Computed values

HSE06 gives the (110) surface of LaSc₂In₃ [P4/mmm] (slab thickness = 10.2 Å) an average DOS within approximately ±0.2 eV of the Fermi level of 0.482 states/eV per atom.